Simulation summary

formula  theory  shortest bond from adsorbate Ta to surface Ta [angstrom]  d_min(Ta–Al), adsorbate Ta to surface Al [angstrom]  d_min(N–Al), adsorbate N to surface Al [angstrom]  d(Ta–N) in the adsorbate [angstrom]  d(C–N) in the adsorbate [angstrom]
Ta(N(CH₃)₂)2(ads) on Al₃Ta(110) (Al termination)  rev-vdW-DF2  2.63  2.80  2.06  2.15  1.48